| formula | space group | functional | shear modulus G [GPa] | elastic modulus [GPa] |
|---|---|---|---|---|
| Sc2GaAl | Amm2 | DFT-r2SCAN | 53 | 130 |